DFT results

ordered Mg0.5Zn0.375Cd0.125Te (C2, monoclinic) was studied in DFT (r2SCAN), where its atomic volume equals 31.9 Å³ per atom.
W2SiC (Pmm2) was studied in hybrid DFT (HSE06), where its atomic volume equals 13.0 Å³ per atom.
Al6Zn6Y2Gd (Fmmm, orthorhombic) was studied in hybrid DFT (HSE06), where its atomic volume equals 18.6 Å³ per atom.
Zr6ON (P312) was studied in vdW-DF3-opt1, where its atomic volume equals 17.7 Å³ per atom.
Within hybrid DFT (HSE06), WTi2Hf3 (Cmmm, orthorhombic) is found to have an atomic volume of 19.7 Å³ per atom.
Within r2SCAN+D3(BJ), NbTi2Si6 (C222, orthorhombic) is found to have an atomic volume of 13.9 Å³ per atom.
Sc2ZrN3 (Immm) was studied in DFT-PBEsol, where its atomic volume equals 11.3 Å³ per atom.
Ga2Ni4Y2Sr (C2/m, monoclinic) was studied in PET-OMat-S (machine-learned potential), where its atomic volume equals 18.8 Å³ per atom.